Simulation summary

Formula  Symmetry  Functional  Remark  Result
mattagamite (CoTe₂)  -  r²SCAN  -  largest atom-resolved magnetic moment 1.17 μB; magnetization 0.17 T; Fermi-level spin polarization magnitude 100 %; energetic preference for ferromagnetism over the lowest-lying alternative ordering 86 meV per magnetic atom
B₄CrTh  Pbam  r²SCAN  -  largest atom-resolved magnetic moment 1.46 μB; magnetization 0.00 T; Fermi-level spin polarization magnitude 0.00 %; energetic preference for ferromagnetism over the lowest-lying alternative ordering -10 meV per magnetic atom
Ni5GeO4(BO3)2  Pnma  r2SCAN+U  -  largest atom-resolved magnetic moment 1.70 μB; magnetization 0.00 T; energetic preference for ferromagnetism over the lowest-lying alternative ordering -18 meV per magnetic atom
Ni₃P  Pm-3m  r²SCAN  the magnetic order is undecided  largest atom-resolved magnetic moment 0.43 μB; magnetization 0.36 T; Fermi-level spin polarization magnitude 29 %; energetic preference for ferromagnetism over the lowest-lying alternative ordering 4 meV per magnetic atom